- InAl3P4 (space group P-43m), Ti_In, alloy with ordered site occupancies: DD-RSH-CAM (remark: this method missed its lab check) most positive stable charge state 1 e, minimum stable charge state -1 e
- V_Ga near the Al2O3/In0.5Ga0.5As(001) interface with As termination, interface 1 (Al2O3 on the upper As-terminated (001) face of In0.5Ga0.5As), 5.4 Å into In0.5Ga0.5As, bonded to 4 As: HSE06 (remark: one site in one model; the defect moves or rebonds away from this site) total spin magnetic moment (q = +1) 0.00 μ_B, closest As–As distance across the vacancy at charge +1 2.49 angstrom
- B4 zinc oxide, In_Zn-Ag_Zn pair, charge +1, spin 1/2, about C1 symmetry, nucleus: O with 4 Zn at 1.97 to 2.01 Å, 3.06 Å from the atom with the most spin: HSE06 net p-electron spin within the atom's projector augmented-wave sphere 0.011 electrons
- bare Si(001) slab with the (2×1) reconstruction, band of the Si-Si stretch of SiH3 bonded to Si (mixed with the motion of the slab's own bonds; one mode per cell) at the reacting site after the step SiH4(g) → SiH3* + H* (at the two atoms of one dimer (bare Si and bare Si)), 2.4 nm² surface cell: PBEsol (remark: not checked against measurements; the product may have lower forms) integrated IR absorption intensity per cell, polarised along the surface normal 0.3 km/mol